DFT results

Cu2SiO4 (#148) was studied in r2SCAN+U, where its formation energy equals -1.68 eV per atom.
ordered LuFe2Ge0.5Si0.5C (#38) was studied in DFT (r2SCAN), where its formation energy equals -0.41 eV per atom.
Within r2SCAN+rVV10, MnFe2Se4 (#50) is found to have a formation energy of -0.50 eV per atom.
Within DFT (r2SCAN), CsCuFe2Se3S (#7) is found to have a formation energy of -0.70 eV per atom.
Within r2SCAN+rVV10, CrS2 (#12) is found to have a formation energy of -0.86 eV per atom.
Ba2CaPb2Sn4 (C2/m) was studied in r2SCAN+rVV10, where its formation energy equals -0.60 eV per atom.
CuAuGe (#216) was studied in DFT (r2SCAN), where its formation energy equals 0.14 eV per atom.
Within DFT (r2SCAN), CuFe5N4 (Cmc21) is found to have a formation energy of -0.04 eV per atom.
Within DFT (r2SCAN), Ga2N (#17) is found to have a formation energy of -0.40 eV per atom.
Y2Mg4C3Se (#14) was studied in DFT (r2SCAN), where its formation energy equals -0.51 eV per atom.
V2Si (#139) was studied in DFT (r2SCAN), where its formation energy equals -0.46 eV per atom.
CaScIO6 (#163) was studied in DFT (r2SCAN), where its formation energy equals -2.08 eV per atom.
Within r2SCAN+U, YTi15O24 (#1) is found to have a formation energy of -3.19 eV per atom.
Ni14O13F2 (#166) was studied in r2SCAN+U+rVV10, where its formation energy equals -1.33 eV per atom.
Within r2SCAN+rVV10, NbFeNiAs (#11) is found to have a formation energy of -0.41 eV per atom.
NaCaCuCl4 (#62) was studied in DFT (r2SCAN), where its formation energy equals -1.93 eV per atom.
Within DFT (r2SCAN), Au3IrOF4 (P-1) is found to have a formation energy of -0.93 eV per atom.
ZnAl2S4 (#9) was studied in DFT (r2SCAN), where its formation energy equals -1.10 eV per atom.
Within r2SCAN+rVV10, Mo3As5 (P-4n2) is found to have a formation energy of -0.09 eV per atom.
Nb2OTe2 (#11) was studied in r2SCAN+rVV10, where its formation energy equals -1.16 eV per atom.
LiScSn (F-43m) was studied in DFT (r2SCAN), where its formation energy equals -0.41 eV per atom.
CaHfGe2 (#166) was studied in DFT (r2SCAN), where its formation energy equals -0.47 eV per atom.
Within DFT (r2SCAN), Th4Pt4CdPb (#83) is found to have a formation energy of -1.13 eV per atom.
ScVGe (#129) was studied in DFT (r2SCAN), where its formation energy equals -0.69 eV per atom.
CaLa2ZrSe6 (#162) was studied in DFT (r2SCAN), where its formation energy equals -2.03 eV per atom.
Within r2SCAN+D4, ordered Hf0.5Zr0.5PtGe0.5Si0.5 (#11) is found to have a formation energy of -1.12 eV per atom.
Within DFT (r2SCAN), Cu2TaAl (Cm) is found to have a formation energy of -0.22 eV per atom.
GeTaN3 (#119) was studied in DFT (r2SCAN), where its formation energy equals -0.56 eV per atom.
ordered Mg0.5Zn0.5S (#122) was studied in DFT (r2SCAN), where its formation energy equals -1.30 eV per atom.
Cr4B (#186) was studied in DFT (r2SCAN), where its formation energy equals 0.16 eV per atom.
Hf4CoPd11 (C2/m) was studied in DFT (r2SCAN), where its formation energy equals -0.79 eV per atom.
Within DFT (r2SCAN), Sr3GaO2 (Pmmn) is found to have a formation energy of -2.10 eV per atom.